r2SCAN+rVV10 run on Rb2PtCl4F2 [I4/mmm, no. 139] finished: average Bader charge of Rb = 0.88 e, average Bader charge of Pt = 1.38 e, average Bader charge of Cl = -0.47 e, average Bader charge of F = -0.64 e
r2SCAN+U+rVV10 run on CuMn5Cl12 [C2/m, no. 12] finished: average Bader volume of Cu = 10.6 Å3, average Bader volume of Mn = 11.2 Å3, average Bader volume of Cl = 28.1 Å3
r2SCAN meta-GGA run on Ag2BiS3 [P-1, no. 2] finished: average Bader volume of Ag = 18.4 Å3, average Bader volume of Bi = 21.8 Å3, average Bader volume of S = 23.0 Å3
HSE06 hybrid DFT run on Ba3V2S8 [R-3m, no. 166] finished: calculated E_g (direct) = 2.37 eV, calculated E_g^SOC = 2.12 eV
r2SCAN+U run on K3PuO4(OH)2·2H2O [P21/c] finished: heat of formation = -1.71 eV/atom
r2SCAN meta-GGA run on SrPdP [P63/mmc, no. 194] (remark: metallic, and in good metals electrons carry most of the heat) finished: electronic part of the thermal conductivity at room temperature derived from the electrical resistivity via the W–F law = 28 W/(m·K), K/μ = 2.21, longitudinal sound velocity v_L = 4.78 km/s, transverse elastic wave velocity v_t = 2.54 km/s, v_m = 2.84 km/s, Debye temperature = 302 K, κ_ph,min = 0.70 W/(m·K)
r2SCAN meta-GGA run on Mg8Pd2Zn [C2/m] finished: modulus of rigidity = 26.0 GPa, Young's modulus of elasticity = 67.3 GPa, negative ratio of transverse to axial strain = 0.29, ρ = 3.75 g/cm3, bulk modulus −V(∂P/∂V) = 53.0 GPa, elastic anisotropy (universal index) = 0.96
HSE06 hybrid DFT run on RhMoO4 [I41md, no. 109] finished: calculated band gap = 1.35 eV